* FrMoO3F (P4bm): r²SCAN+rVV10 E_f -2.5 eV atom⁻¹
* LaYHfO₅ (P2₁2₁2₁), no spin: r²SCAN+rVV10 E_f -3.9 eV atom⁻¹